Calculated properties

[r2SCAN+rVV10] isolated slab with 6 metal-atom layers built from bulk P21/c HfO2 in the (-111) orientation, 1 substitutional Mg (surface-layer Hf site) and 1 V_O per 44 Å² supercell, clean slab (remark: this method missed its lab check): segregation energy from the film's middle (negative if favorable) = -1.905 eV per Mg